Calculated properties

| Formula | Space group | Case | Theory | Result |
|---|---|---|---|---|
| Sc4Ni2RhGa | R-3m | - | r2SCAN | reflection dip wavelength λ_dip 420 nm; reflectance at the dip 37 % |
| monoclinic PaPb2Li3S6 | C2/m | - | r2SCAN | CBM effective mass 42.00 m_e |
| Au3Zn2In2 | C2/m | - | r2SCAN | interband imaginary permittivity ε″ at 3 eV 10; interband imaginary permittivity ε″ at 5 eV 3.3 |
| cubic NbYRa2O6 | Fm-3m | - | r2SCAN shifted to the HSE06 gap | RI (long-wavelength limit) 2.07; electronic contribution to the dielectric constant 4.28; optical constant n at 589 nm 2.12; Abbe value 32; absorption threshold for vertical transitions at α = 1 μm⁻¹ 4.75 eV; calculated absorption onset relative to the band gap 0.27 eV |
| tetragonal In2AuIr2La5 | P4/mbm | iridium-193 Mössbauer spectra | r2SCAN | δ(Ir) relative to metallic Ir 2.85 mm/s |
| monoclinic AuPt2Ge4 | C2/m | - | r2SCAN | interband imaginary permittivity ε″ at 3 eV 16; interband imaginary permittivity ε″ at 5 eV 6.9 |
| orthorhombic Pt5RhMo2 | Amm2 | - | r2SCAN | σ_abs/V for a small spherical nanoparticle in water at λ = 400–700 nm 6.8 μm²/μm³; σ_abs/V for a small spherical nanoparticle in water at λ = 700–1350 nm 2.8 μm²/μm³ |
| K3TlP2O7 | C2221 | - | r2SCAN | volume 16.9 Å^3/atom |